Simulation summary

delafossite CoO2Pt, orientation-averaged, single crystal, diffuse surface scattering (p = 0) by RPBE + a Boltzmann size-effect model (remark: not checked against measurements; its bulk resistivity comes from a calculation that missed its lab check) => ρ_film (5 nm, 295 K) 1560 uOhm cm, ρ_film (10 nm, 295 K) 1040 uOhm cm, ρ_film (20 nm, 295 K) 744 uOhm cm, ρ_film (50 nm, 295 K) 533 uOhm cm